Q: What does PBEsol give for Au-site Co in β-Ti$_3$Au (Pm$\bar{3}$n, #223) (Co doping level: 25%)?
A: The density of electronic states g(E) within roughly 0.4 eV on either side of the Fermi level is 1.178 states/eV per atom.

Task: estimate the SevenNet-l3i5 (machine-learned potential) result for Pt substituting for Co (next to 1 Co, 2 Fe, 7 Ni and 2 Pd) in Fe3Co3PdNi9 (Pm) (1 in 6).
Answer: substitution energy E$_{sub}$ -0.22 eV

Task: estimate the r2SCAN result for C substituting for N (6-fold site) in Mg3BN3 (P4/mmm) (1 in 24).
Answer: calculated largest gap near E$_F$ 0.210 eV and calculated energy separation between the highest filled and lowest empty states 0.000 eV

Q: What does HSE06 give for a neutral missing Br atom (site 6 of 6) in triclinic Ag3 Br6 Cs1 (P1, #1) (30-site supercell)?
A: The calculated largest gap near E$_F$ is 2.477 eV.

Q: What does rVV10 give for cubic Al12 Cr1 (Im$\bar{3}$, #204)?
A: The density of electronic states g(E) within roughly 0.4 eV on either side of the Fermi level is 0.398 states/eV per atom.

Task: estimate the HSE06 result for a (10$\bar{1}$0)-oriented surface of trigonal Ag1 Al5 (P$\bar{3}$m1, #164) (slab thickness = 5.0 Å) (remark: doubtful: it includes the strain energy of another functional's geometry).
Answer: surface energy σ 0.85 J m⁻²

Q: What does HSE06 give for Al-site Cd in tetragonal Al2 Nb1 Ru1 (P4/mmm, #123) (Cd doping level: 5%)?
A: The density of electronic states g(E) within roughly 0.4 eV on either side of the Fermi level is 0.411 states/eV per atom.

Q: What does vdW-DF give for a (110)-oriented surface of tetragonal Rh5 Sc4 Zr1 (P4/mmm, #123) (slab thickness = 9.0 Å)?
A: The work function Φ is 3.49 eV.

Task: estimate the vdW-DF-C09 result for tetragonal Cs1 Ir1 O4 Rb2 (I$\bar{4}$m2, #119).
Answer: maximum site-projected spin moment 0.928 Bohr magnetons

Q: What does r²SCAN+D3(BJ) give for a (100)-oriented surface of monoclinic Ir1 Mo3 Pt2 (P2/m, #10) (slab thickness = 4.9 Å)?
A: The calculated E$_{gap}$ is 0.00 eV.

Q: What does HSEsol give for the (100) surface of Sc5Co (C2/m) (5.1 Å film)?
A: The density of electronic states g(E) within roughly 0.2 eV on either side of the Fermi level is 0.940 states/eV per atom.

Q: What does r2SCAN give for Ni-site Pd (site 3 of 3) in hexagonal Ni7 Sc1 (P$\bar{6}$m2, #187) (on 1 of 21 sublattice sites)?
A: The density of electronic states g(E) within roughly 0.4 eV on either side of the Fermi level is 1.066 states/eV per atom, the spin polarisation near the Fermi level is -67.00 %, the cell spin magnetic moment is 10.1 Bohr magnetons and the maximum site-projected spin moment is 0.751 Bohr magnetons.

Task: estimate the r²SCAN+rVV10 result for a (010)-oriented surface of orthorhombic As2 Cr1 Mo1 (Pmc2$_1$, #26) (slab thickness = 12.5 Å).
Answer: density of electronic states g(E) within roughly 0.2 eV on either side of the Fermi level 0.736 states/eV per atom

Q: What does SCAN+rVV10 give for Al-site Zr (site 2 of 2) in D022 VAl$_3$ (Zr doping level: 6.67%)?
A: The density of electronic states g(E) within roughly 0.4 eV on either side of the Fermi level is 0.372 states/eV per atom.

Task: estimate the r2SCAN result for a neutral missing Rh atom in orthorhombic Al3 Rh1 Sc2 Si2 Y1 (Amm2, #38) (36-site supercell).
Answer: avg. 1NN radial relaxation around the defect (+ outward, − inward) -0.019 angstrom and maximum host-atom displacement 0.186 angstrom

Task: estimate the r²SCAN+rVV10 result for a neutral missing Ga atom in cubic Co1 Fe1 Ga1 Si1 (F$\bar{4}$3m, #216) (32-atom host supercell, chemical potentials taken from the elemental phases).
Answer: ΔE$_f$ 0.52 eV